DFT results

## WMoS4 (R3m), -0.75% uniaxial strain along [1-100]
PBE+D3(BJ) results
volume per atom: 17 Å³ per atom